Computed values

Within r2SCAN, by a search for non-collinear orders, Fe$_{3}$Mn$_{3}$Zr$_{4}$Si$_{2}$ (space group P$\bar{6}$m2) is found to have a net moment with spins free to turn of 5.50 μB per formula unit.

Ba3LaRu2Ta2O12 (space group Pn-3m) was studied in r2SCAN, by a search for non-collinear orders, where its net moment with spins free to turn equals 1.00 μB per formula unit.